Calculated properties

1. FePd3 (No. 166), (11-20) surface plane, 8.2 Å film: LDA WF 4.85 eV
2. InGaTe3 (No. 14), (010) surface plane, 8.1 Å film: PBEsol electron affinity (EA) 4.25 eV
3. AgAuGa2Se4 (I-4), Sn substituting for Ga (site 1 of 2), 1 in 10: HSE06 substitution energy 1.73 eV
4. Nb3NiSe6 (No. 182), Co dopant on a Ni site (Co(Ni)), 1 in 4: r²SCAN (remark: not the ground state) unit-cell parameter a 6.050 angstrom, lattice parameter c 12.59 angstrom, average distance from the impurity site to the 6 nearest atoms 2.527 angstrom, relative change in volume per atom 0.152 %
5. Sc5HfZn6 (No. 65), (010) surface plane, 20.9 Å film: r²SCAN mean nearest-neighbour distance 2.848 angstrom, film thickness (nucleus to nucleus) 18.89 angstrom, shortest interatomic distance d_min 2.802 angstrom
6. Mg2HfPt3 (No. 164), (10-10) surface plane, 7.9 Å film: r²SCAN mean nearest-neighbour distance 2.637 angstrom, film thickness (nucleus to nucleus) 6.613 angstrom, shortest interatomic distance d_min 2.564 angstrom
7. La2Co2B3C (No. 1): r²SCAN LaCoC2–LaCoB2 mixing energy (Cc endmembers as reference) 2.131 meV atom⁻¹
8. V4InC2Sb (P-6m2): r²SCAN volume 13.5 Å³ per atom
9. Ga3Al3PSb5 (No. 25), neutral Sb-site vacancy (V(Sb)) (site 3 of 5), 24-atom cell: mTASK calculated E_LUMO − E_HOMO 0.000 eV
10. wolframite-type NiMoO4, Se dopant on a Ni site (Se(Ni)), 1 in 4: PBEsol+U (remark: not the ground state) total magnetic moment per cell 8 Bohr magnetons, largest single-site spin moment (m_max) 1.819 Bohr magnetons
11. L12 Ni3Ge (No. 221), Si dopant on a Ni site (Si(Ni)), 1 in 24: HSE06 N(E) within ~0.4 eV of E_F 0.337 states/eV per atom
12. Hf4InGa (No. 124), neutral In-site vacancy (V(In)), 24-atom cell, from the pure elements: PBEsol E_f 1.46 eV
13. wurtz-stannite MgCu2SiSe4, B substituting for Cu, 1 in 8: mBEEF (remark: doubtful: it includes the strain energy of another functional's geometry) substitution energy 3.49 eV
14. Cd2ZnSeTe2 (No. 119): rVV10 conduction-band effective mass 0.04 mₑ
15. Hg2Zn5S4Se3 (Cm), neutral S vacancy (site 2 of 4), 42-atom cell, from the pure elements: HSE06 (remark: doubtful: it includes the strain energy of another functional's geometry) E_f 3.86 eV
16. CaMgIn (P-62m): HSE06 (remark: doubtful: it includes the strain energy of another functional's geometry) ΔE_f -0.36 eV/atom